Computed values

Crystal	System	Method	Remark	E_TS(covered) − E_TS(clean), both relative to the gas phase [eV]
the reaction MoO2I2* + H* → MoO2I* + HI* on Mo(321) precovered with 10.8 H per nm²	1.11 nm² cell	rev-vdW-DF2	this method missed its lab check on clean surfaces' barriers; the layer rearranges into a higher form than its reference, and a lower one may exist; the path's real top is probably higher; only an estimate, as no saddle converged; the clean surface's value is doubtful	2.19
the reaction AlH3(N(CH3)3)* → AlH2(N(CH3)3)* + H* on Ru(0001) precovered with 2.5 acac per nm²	1.59 nm² cell, acac: acetylacetonate	RPBE//rev-vdW-DF2	the clean surface's cell may differ in width; the top lies below the separated reactants or products	1.11
RhF₆* + B* → RhF₅* + BF* over Rh(111) at an B precoverage of 23.8 per nm²	1.01 nm² cell	RPBE//rev-vdW-DF2	the layer has a lower arrangement that the search missed; the barrier may be too high, as the path starts above the reactants' lowest state; the surface itself rearranges; the layer rearranges into a lower form than its reference; only an estimate, as no saddle converged; further bonds break past the saddle	-2.79
reaction AlH3(N(CH3)3)* → AlH3* + N(CH3)3* on Ir(111) precovered with 1.9 hfac per nm²	1.61 nm² cell, hfac: hexafluoroacetylacetonate	rev-vdW-DF2	this method missed its lab check on clean surfaces' barriers; the barrier may be too high, as the path starts above the reactants' lowest state; only an estimate, as no saddle converged; the clean surface's value is doubtful; the clean surface's cell may differ in width; further bonds break past the saddle	0.14